| formula | system | method | remark | bond dissociation energy at 0 K [eV] |
|---|---|---|---|---|
| removal of one hydrogen atom from an isolated C$_2$H$_5$Cl molecule to leave CH$_3$CHCl | parent molecule: chloroethane | CCSD(T)//ωB97X-D3(BJ) | not checked against measurements | 4.12 |
| gas-phase dissociation W(CO)5(NCMe) → W(CO)5 + MeCN | NCMe: acetonitrile | r2SCAN-D4//ωB97X-D3(BJ) | not checked against measurements | 1.58 |
| the gas-phase dissociation Mo(C6H6)(CO)3 → Mo(C6H6)(CO)2 + CO | - | PBE0-D3(BJ)//ωB97X-D3(BJ) | not checked against measurements | 2.36 |
| removal of one chlorine atom from an isolated CoFCl molecule to leave CoF | - | ωB97M-V//ωB97X-D3(BJ) | not checked against measurements; a ground state's spin is unsure; spin-contaminated | 4.25 |
| the gas-phase dissociation AlH(SiH3) → Al(SiH3) + H | - | B2GP-PLYP-D3(BJ)//ωB97X-D3(BJ) | not checked against measurements | 2.13 |
| the gas-phase dissociation GeH3(NCO) → GeH2(NCO) + H | - | B2GP-PLYP-D3(BJ)//ωB97X-D3(BJ) | not checked against measurements | 3.47 |
| gas-phase dissociation Ru(MeCp) → Ru + MeCp | - | B2GP-PLYP-D3(BJ)//ωB97X-D3(BJ) | not checked against measurements; an atom's spin-orbit lowering may be too small | 3.41 |
| reaction FeI(CO)$_4$(g) → FeI(CO)$_3$(g) + CO(g) | - | ωB97M-V//ωB97X-D3(BJ) | not checked against measurements; a ground state's spin is unsure | 0.95 |